r²SCAN+rVV10 shifted to the HSE06 gap predicts that ReSe2Cl12 in Fdd2 has a refractive index n (λ → ∞) of 2.18, a high-frequency relative permittivity of 4.74, a refractive index at a wavelength of 589 nm of 2.32, a static electronic birefringence of 0.037, a refractive-index anisotropy at 589 nm of 0.053 and an E_onset (direct absorption, α = 1/μm) of 2.62 eV.
r2SCAN gives Rh3Cu7 in C2/m, No. 12 a n(Rh 4d) per atom summed over filled states of 8.5, an occupied Rh 4d band center relative to the Fermi level of -2.30 eV, a n(Cu 3d) per atom summed over filled states of 9.7 and an occupied Cu 3d band center relative to the Fermi level of -2.67 eV.
r²SCAN+rVV10 shifted to the HSE06 gap gives LiUO2(AsO4)·4H2O in P4/n, No. 85 a RI at 589 nm (polarization ⊥ c) of 1.60 and a n (E ∥ c, λ = 589 nm) of 1.69.
r²SCAN+rVV10 predicts that Ag2VSe4 in P-42m has a mean atoms-in-molecules (AIM) basin volume for Ag of 22.9 Å^3, a mean atoms-in-molecules (AIM) basin volume for V of 10.3 Å^3 and a mean atoms-in-molecules (AIM) basin volume for Se of 33.2 Å^3.
r2SCAN gives BiOs2O6 in C2/c a ρλ along the worst axis of 70.9 ×10⁻¹⁶ Ω m².
r2SCAN predicts that Ta2Co3Ni3 in Pmmm, No. 47 has a d ln μ/d ln V of the magnetic moment μ of 3.06 and a bulk modulus B of 251 GPa.
r²SCAN+rVV10 gives BaCaPd in Pmma a mean atoms-in-molecules (AIM) basin volume for Ba of 47.5 Å^3, a mean atoms-in-molecules (AIM) basin volume for Ca of 16.7 Å^3 and a mean atoms-in-molecules (AIM) basin volume for Pd of 33.5 Å^3.
r2SCAN gives ZrNb2Mn3 in P4/mmm, No. 123 an E_form of 0.05 eV atom⁻¹.
HSE06 gives CsAgUS3 in Cmcm, No. 63 a calculated minimum vertical gap between the valence and conduction bands of 2.38 eV.
HSE06 predicts that NaLiCaCl4 in Imma has a calculated minimum vertical gap between the valence and conduction bands of 6.90 eV and a calculated band-gap energy (incl. SOC) of 6.89 eV.
r2SCAN predicts that Sr3AuGe3 in C2/m, No. 12 has a ρλ along the worst axis of 173 ×10⁻¹⁶ Ω m².
r2SCAN predicts that SrGaZr2N4 in Cmcm has an unscreened plasma frequency of 2.81 eV, a root-mean-square Fermi velocity of 4.47 ×10⁵ m/s, a ρλ of 32.8 ×10⁻¹⁶ Ω m², a ħω_p,min of 1.17 eV, a highest plasma frequency ω_p in any direction of 4.50 eV and a best-axis ρλ of 14.7 ×10⁻¹⁶ Ω m².